| Crystal | Space group | Method | Result |
|---|---|---|---|
| Tl₃InCr₂Se₆ | C2/m | r²SCAN+rVV10 | Cr–Se nearest-neighbor distance 2.57 Å; In–Se nearest-neighbor distance 2.72 Å; Tl–Se nearest-neighbor distance 3.19 Å |
| Ag₂Mg₂AsO₆ | C2/m | r2SCAN meta-GGA | As–O nearest-neighbor distance 1.80 Å; Mg–O nearest-neighbor distance 2.08 Å; Ag–O nearest-neighbor distance 2.09 Å |
| K2AsH | Cmcm | r²SCAN+rVV10 | As–H nearest-neighbor distance 1.54 Å; K–H nearest-neighbor distance 2.87 Å |
| CoRuP₄ | P2/m | r2SCAN meta-GGA | minimum P–P interatomic distance 2.22 Å; Co–P nearest-neighbor distance 2.24 Å; Ru–P nearest-neighbor distance 2.35 Å |
| D019 CrCo₃ | P6₃/mmc | r2SCAN meta-GGA | minimum Co–Co interatomic distance 2.43 Å; Cr–Co nearest-neighbor distance 2.51 Å |
| YZr₂Sn | Cmcm | r2SCAN meta-GGA | minimum Zr–Zr interatomic distance 3.11 Å; Zr–Sn nearest-neighbor distance 3.15 Å; Y–Sn nearest-neighbor distance 3.17 Å |
| YScAg₄ | Cmmm | r2SCAN meta-GGA | minimum Ag–Ag interatomic distance 2.92 Å; Sc–Ag nearest-neighbor distance 2.97 Å; Y–Ag nearest-neighbor distance 2.98 Å |
| BiCrHfO₆ | P4₂nm | r²SCAN+U | Cr–O nearest-neighbor distance 1.99 Å; Hf–O nearest-neighbor distance 2.06 Å; Bi–O nearest-neighbor distance 2.10 Å |
| SrPdAl | P4/nmm | r2SCAN meta-GGA | Pd–Al nearest-neighbor distance 2.56 Å; Sr–Pd nearest-neighbor distance 3.32 Å |
| Rb₂Zn₂O₃ | C2/m | r2SCAN meta-GGA | Zn–O nearest-neighbor distance 1.90 Å; Rb–O nearest-neighbor distance 2.75 Å |
| Sc₆Rh₅Pt | Cmmm | r2SCAN meta-GGA | Sc–Rh nearest-neighbor distance 2.78 Å; Sc–Pt nearest-neighbor distance 2.80 Å |
| La₃In₂Sn | P-3m1 | r2SCAN meta-GGA | La–In nearest-neighbor distance 3.36 Å; La–Sn nearest-neighbor distance 3.36 Å |